| Formula | Symmetry | measured | Functional | Result |
|---|---|---|---|---|
| C₈H₁₈N₄O₃ | C2/c | - | r2SCAN+rVV10 shifted to the HSE06 gap | refractive index n at 58° from [100] (λ = 589 nm) 1.63; index of refraction along b at a wavelength of 589 nm 1.64; refractive index at 589 nm at 32° to the c axis 1.66 |
| AlAg₂BSe₄ | I-4 | - | r2SCAN shifted to the HSE06 gap | ordinary refractive index at 589 nm 2.80; refractive index at 589 nm for light polarized along c 2.73 |
| AlRbBr₆ | P1 | - | r2SCAN+rVV10 shifted to the HSE06 gap | refractive index at 589 nm at 30° to the c axis 1.70; refractive index at 589 nm for light polarized at 29° to b 1.74; refractive index n at 43° from [100] (λ = 589 nm) 2.54 |
| gamma-SeO₂ | Pmc2₁ | SeO2 (P42/mbc): refractive index 1.76 (at 589 nm, in the basal plane), refractive index 1.76 (at 589 nm) | r2SCAN+rVV10 shifted to the HSE06 gap | refractive index at 589 nm for light polarized along a 2.14; index of refraction along b at a wavelength of 589 nm 2.11; refractive index at 589 nm for light polarized along c 1.93 |
| C₁₁H₁₁N₃O | P-1 | - | r2SCAN+rVV10 shifted to the HSE06 gap | refractive index at 589 nm at 41° to the c axis 1.63; refractive index at 589 nm at 49° to the c axis 1.83; refractive index n at 15° from [100] (λ = 589 nm) 1.92 |
| AuPaP₂O₈ | C2/m | - | r2SCAN shifted to the HSE06 gap+SOC | index of refraction along b at a wavelength of 589 nm 1.73; refractive index n at 22° from [100] (λ = 589 nm) 1.75; refractive index at 589 nm at 37° to the c axis 1.80 |
| Ruddlesden-Popper Cr₂Sr₃O₇ | - | - | r2SCAN+U shifted to the HSE06 gap | ordinary refractive index at 589 nm 2.34; refractive index at 589 nm for light polarized along c 3.24 |
| VAlO₃ | P2₁/m | - | r2SCAN+U shifted to the HSE06 gap | index of refraction at 589 nm almost perpendicular to the ab-plane 1.86; refractive index at 589 nm for light polarized at 7° to b 1.95; refractive index n at 8° from [100] (λ = 589 nm) 1.95 |
| C₁₂H₈CdN₂O₅ | P-1 | - | r2SCAN+rVV10 shifted to the HSE06 gap | refractive index nearly perpendicular to (100) at a wavelength of 589 nm 1.64; refractive index at 589 nm at 32° to the c axis 1.96; refractive index at 589 nm for light polarized at 47° to b 2.14 |
| GaIrSe3 | Pnma | - | r2SCAN shifted to the HSE06 gap | refractive index at 589 nm for light polarized along a 3.09; index of refraction along b at a wavelength of 589 nm 3.34; refractive index at 589 nm for light polarized along c 3.18 |
| C₄H₆HgN₈ | I4₁/a | - | r2SCAN+rVV10 shifted to the HSE06 gap | ordinary refractive index at 589 nm 1.76; refractive index at 589 nm for light polarized along c 1.72 |
| Sr₆N₂Te₃ | R-3c | - | r2SCAN+rVV10 shifted to the HSE06 gap | ordinary refractive index at 589 nm 2.62; refractive index at 589 nm for light polarized along c 2.55 |
| Ba2AlGeP | P21/m | - | r2SCAN+rVV10 shifted to the HSE06 gap | index of refraction along b at a wavelength of 589 nm 3.63; refractive index at 589 nm at 4° to the c axis 3.21; refractive index nearly perpendicular to (100) at a wavelength of 589 nm 3.47 |
| HfNiCl₆ | P-31c | - | r2SCAN+U+rVV10 shifted to the HSE06 gap | ordinary refractive index at 589 nm 1.95; refractive index at 589 nm for light polarized along c 1.90 |
| NaCeC₂O₆ | Pmc2₁ | - | r2SCAN+U shifted to the HSE06 gap | refractive index at 589 nm for light polarized along a 1.71; index of refraction along b at a wavelength of 589 nm 1.69; refractive index at 589 nm for light polarized along c 1.59 |
| Na2Pd3S4 | Fddd | - | r2SCAN shifted to the HSE06 gap | refractive index at 589 nm for light polarized along a 3.38; index of refraction along b at a wavelength of 589 nm 3.22; refractive index at 589 nm for light polarized along c 4.31 |
| Ba₃As₂P | P-62m | - | r2SCAN+rVV10 shifted to the HSE06 gap | ordinary refractive index at 589 nm 2.85; refractive index at 589 nm for light polarized along c 3.39 |
| KNiAu₃C₆N₆ | P312 | - | r2SCAN shifted to the HSE06 gap | ordinary refractive index at 589 nm 2.06; refractive index at 589 nm for light polarized along c 2.09 |
| AuLi₅O₄ | C2/m | - | r2SCAN shifted to the HSE06 gap | refractive index n at 39° from [100] (λ = 589 nm) 1.72; index of refraction along b at a wavelength of 589 nm 2.04; refractive index at 589 nm at 51° to the c axis 2.09 |
| TaOBrCl2 | C2/m | - | r2SCAN+rVV10 shifted to the HSE06 gap | refractive index at 589 nm at 19° to the c axis 2.12; index of refraction along b at a wavelength of 589 nm 2.16; refractive index n at 12° from [100] (λ = 589 nm) 2.30 |
| Nb₅Cs₃O₁₄ | P31m | - | r2SCAN shifted to the HSE06 gap | ordinary refractive index at 589 nm 1.88; refractive index at 589 nm for light polarized along c 1.89 |
| CdP₆N₁₂H₄ | Cmce | - | r2SCAN shifted to the HSE06 gap | refractive index at 589 nm for light polarized along a 1.97; index of refraction along b at a wavelength of 589 nm 1.99; refractive index at 589 nm for light polarized along c 1.95 |
| C₉H₄S₄ | C2/c | - | r2SCAN+rVV10 shifted to the HSE06 gap | index of refraction along b at a wavelength of 589 nm 1.97; refractive index nearly perpendicular to (100) at a wavelength of 589 nm 2.32; refractive index at 589 nm at 7° to the c axis 2.62 |
| GaNiLi₂O₄ | P2/m | - | r2SCAN+U shifted to the HSE06 gap | refractive index at 589 nm at 9° to the c axis 2.27; index of refraction along b at a wavelength of 589 nm 2.80; refractive index nearly perpendicular to (100) at a wavelength of 589 nm 2.91 |